DFT results

| formula | system | method | height of F above the clean surface's top atoms [Å] | distance from F to the nearest Si [Å] | distance from F to the nearest Zr [Å] | Bader charge of F [e] |
|---|---|---|---|---|---|---|
| saddle point for F migration into the Si-terminated (021) surface of ZrSi2 | axes c < a < b, 1.6 F atoms/nm², between its most stable site on the surface and that up to 2.58 Å deep | rev-vdW-DF2 | -1.66 | 1.82 | 2.21 | -0.92 |